First-principles data

ωB97X-D3(BJ) run on gaseous SeBr4, name: selenium tetrabromide finished: shortest center-to-ligand Se-Br distance = 2.280 Å, longest centre–ligand distance r_max(Se–Br) = 2.484 Å, smallest Br–Se–Br valence angle = 91 °, widest Br–Se–Br angle = 176 °